Formula, Symmetry, Method, Result
Ni12SiAs3, P4/mmm, DFT-r2SCAN, nearest neighbours (Ni–Ni) 2.44 Å; nearest neighbours (Ni–Si) 2.44 Å; nearest neighbours (Ni–As) 2.49 Å
BaCuBi2, Cmcm, r2SCAN+rVV10, nearest neighbours (Cu–Bi) 2.69 Å; nearest neighbours (Ba–Bi) 3.63 Å
Sc3Fe4P4, Immm, DFT-r2SCAN, nearest neighbours (Fe–P) 2.31 Å; nearest neighbours (Sc–P) 2.65 Å
V4GaAlN2, P-6m2, DFT-r2SCAN, nearest neighbours (V–N) 2.00 Å; nearest neighbours (V–Ga) 2.69 Å; nearest neighbours (V–Al) 2.73 Å
RbCuPdF5, Imma, DFT-r2SCAN, nearest neighbours (Cu–F) 1.91 Å; nearest neighbours (Pd–F) 1.98 Å; nearest neighbours (Rb–F) 2.79 Å
WRu5Si4, P4/mmm, DFT-r2SCAN, nearest neighbours (Ru–Si) 2.45 Å; nearest neighbours (W–Ru) 2.78 Å
Al(OH)2I·2H2O, C2/c, r2SCAN+rVV10, nearest neighbours (O–H) 0.96 Å; nearest neighbours (Al–O) 1.85 Å; nearest neighbours (H–I) 2.49 Å
CsLaSiO4, P2_1/m, DFT-r2SCAN, nearest neighbours (Si–O) 1.62 Å; nearest neighbours (La–O) 2.43 Å; nearest neighbours (Cs–O) 3.10 Å